{"compound": "Br2 Ca1 Cs1 I1", "space_group": "P4/mmm, No. 123", "method": "PBEsol", "remark": "doubtful: it includes the strain energy of another functional's geometry", "formation enthalpy [eV per atom]": -2.01}
{"compound": "Al1 O6 Sc2 Y1", "space_group": "P6̄m2, No. 187", "method": "PBEsol", "formation enthalpy [eV per atom]": -3.28}